DFT results

electron-attachment-induced fragmentation of vapor-phase Si2H3 into SiH2Si⁻ and neutral H, parent molecule: disilenyl radical | PBE0-D3(BJ)//ωB97X-D3(BJ) (remark: not checked against measurements) | thermochemical threshold energy at 0 K: 0.90 eV
wurtzite GaN (P63mc), B on Ga's site next to interstitial H, charge +1, Cs symmetry, local vibrational mode: the 13th highest of 13, in a phonon gap | DFT (r2SCAN) (remark: its lab check passed, but had no case like this) | isotope shift of the harmonic wavenumber (¹⁰B in place of ¹¹B at the defect's B): 3.3 cm-1 | isotope shift of the harmonic wavenumber (¹⁵N in place of ¹⁴N at an N 1.52 Å from the defect's B): -4.1 cm-1
AlMe2Cl adsorbed on GaAs(100)-(2×2), ending in As-S pairs, coverage 0.78 per nm², intact | HSE06-D3//r²SCAN+rVV10 (remark: not checked against measurements) | adsorption energy (against half a free [AlMe2Cl]2 molecule): -0.74 eV
CHOH* → HCO* + H* on the Al-terminated RuAl(100) surface | optB88-vdW//rev-vdW-DF2 (remark: the same calculation in rev-vdW-DF2 missed its lab check) | activation barrier from the adsorbed reactant: 0.65 eV
bare β-Si3N4(0001), reaction Si2Cl6 → SiCl3* + SiCl3* (dissociative adsorption; SiCl3 = trichlorosilyl), 1.50 nm² cell | r²SCAN+rVV10 | zero-point correction to the activation barrier (from the adsorbed state): -0.03 eV | zero-point correction to the transition-state energy (relative to the separated reactants): 0.02 eV | zero-point correction to the adsorption energy before reaction: 0.06 eV
clean α-Al2O3(0001) surface, reaction H2S → SH* + H* (dissociative adsorption), 1.37 nm² cell | rev-vdW-DF2//r²SCAN+rVV10 (remark: r2SCAN+rVV10 missed its lab check on barriers) | activation barrier (from the adsorbed state): 0.05 eV | transition-state energy (relative to the separated reactants): -0.87 eV | reverse barrier: 0.42 eV
amorphous In-Ga-Zn oxide (In:Ga:Zn = 2:2:1), O atom (bonded to 1 In and 2 Ga; 3.57 Å from the defect) at interstitial H (charge +1; as a hydroxyl; nearest metals Zn at 2.4 Å, Zn at 2.6 Å, In at 2.7 Å, In at 2.7 Å and In at 2.8 Å) | HSE06 on r²SCAN geometries (remark: such values missed their lab check; a learned potential made the glass) | quadrupole coupling C_Q of ¹⁷O: 5.71 MHz
Lu1 Ni4 Sn1 (F-43m, cubic), r2SCAN structure | LAK + Boltzmann transport with a constant mean free path (remark: the same calculation in r2SCAN missed its lab check) | apparent carrier density from the size of the mean Hall coefficient at 295 K: 3.53 ×10²² cm⁻³ | Hall mobility at 295 K per nm of mean free path: 1.15 cm²/(V s)
amorphous indium gallium zinc oxide with an atomic ratio of In:Ga:Zn = 5:1:6, O atom (bonded to 4 In; 3.31 Å from the defect) at an O vacancy holding two H (charge 0; as two H on metals; the missing O was bonded to 1 In and 3 Zn; nearest metals Zn at 1.9 Å, Zn at 1.9 Å, In at 2.1 Å, Zn at 2.2 Å and In at 3.6 Å) | HSE06 on r²SCAN geometries (remark: such values missed their lab check; a learned potential made the glass) | quadrupole coupling C_Q of ¹⁷O: 2.24 MHz
bare anatase TiO2(101), reaction Ti* + HCOOH(g) → Ti(HCOO)* + H* (on O) at a top Ti atom (originally bonded to 5 O), 1.55 nm² cell | HSE06-D3(BJ)//r²SCAN+rVV10 (remark: not checked against measurements) | reaction energy of the ligand's uptake: -1.27 eV
Hf1 O4 Zr1 (Pc, monoclinic), Zr-site vacancy, polar orthorhombic phase, Hf and Zr in alternate (001) planes, charge -1, spin 1/2, about C1 symmetry, nucleus: O with 1 O at 1.32 Å, 1 Zr at 2.29 Å and 1 Hf at 2.38 Å, 1.32 Å from the atom with the most spin | r²SCAN on HSE06 geometries (remark: the state is in doubt) | quadrupole coupling eQVzz/h of ¹⁷O: -14.3 MHz | net spin on the atom (in its Voronoi cell): 0.338 electrons
amorphous In-Ga oxide (In:Ga = 1:5), Ga atom (neighbours O at 1.82, 1.83, 1.88 and 2.01 Å; nearest metal In at 2.85 Å; 3.61 Å from the defect) at an O vacancy holding one H (charge 0; as H on metal; the missing O was bonded to 3 Ga; nearest metals Ga at 1.7 Å, Ga at 1.9 Å, Ga at 2.2 Å, In at 3.1 Å and Ga at 3.4 Å) | HSE06 on r²SCAN geometries (remark: not checked against measurements; a learned potential made the glass; this method's Ga and In couplings were 30 to 70% too small in two measured radicals; the isotropic part lacks core polarization; this form is never the stable one in HSE06) | isotropic ⁶⁹Ga hyperfine coupling: 162 MHz | principal ⁶⁹Ga hyperfine value (smallest in size): 153 MHz | principal ⁶⁹Ga hyperfine value (middle in size): 154 MHz | principal ⁶⁹Ga hyperfine value (largest in size): 179 MHz
electron-attachment-induced fragmentation of vapor-phase PO(OH) into P(OH)⁻ and neutral O | PBE0-D3(BJ)//ωB97X-D3(BJ) (remark: not checked against measurements) | thermochemical threshold energy at 0 K: 6.31 eV
cubic BAs (F-43m), Be on B's site, charge -1, no free-carrier scattering | HSE06 (partly with r²SCAN force constants) + T-matrix and Boltzmann transport (remark: the same calculation in r2SCAN missed its lab check on dopants that give free carriers) | lattice thermal conductivity at 300 K (1e17 defects/cm³): 1610 W/(m K) | lattice thermal conductivity at 300 K (1e18 defects/cm³): 1510 W/(m K) | lattice thermal conductivity at 300 K (1e19 defects/cm³): 968 W/(m K) | lattice thermal conductivity at 300 K (1e20 defects/cm³): 316 W/(m K) | lattice thermal conductivity at 300 K (1e21 defects/cm³): 107 W/(m K)
polar orthorhombic Hf0.5Zr0.5O2 (space group Pca2₁), stress-free, one quasi-random Hf16Zr16O64 cell | r²SCAN+rVV10 | lattice constant a: 5.250 Å | lattice constant b: 5.040 Å | lattice constant c: 5.063 Å
Ir (Fm-3m, cubic), F at an interstitial site, most stable site, F next to 4 Ir, F taken from F2 gas | r²SCAN+rVV10 on rescaled r²SCAN geometries (remark: not checked against measurements) | solution energy (without zero-point energy): 4.08 eV | solution energy (with zero-point energy from r2SCAN): 4.14 eV